First-principles data

Crystal	Symmetry	Case	Method	Mean Al 2p3/2 binding energy with a core hole [eV]	Range of the Al 2p3/2 binding energies over the sites [eV]
Tm-Ru-Al compound TmRu2Al	Fm-3m	element: Al	r2SCAN, with a core hole	71.84	0.00